[r²SCAN on HSE06 geometries] HfO2 in Pca21, In on Hf's site, charge -2, spin 1/2, about C1 symmetry, nucleus: Hf with 7 O at 2.03 to 2.29 Å, 3.67 Å from the atom with the most spin (remark: this charge is never the stable one; the electron may be partly the host's own; the isotropic part lacks core polarization): Hf-177 isotropic HFCC = 5.64 MHz, ¹⁷⁷Hf anisotropic hyperfine parameter b (A∥ = a + 2b) = -0.34 MHz